Simulation summary

CrCo5 (P-62m), on the lattice of CrIr5 by DFT (PBEsol) (remark: doubtful) → magnetic moment per atom 0.75 Bohr magnetons per atom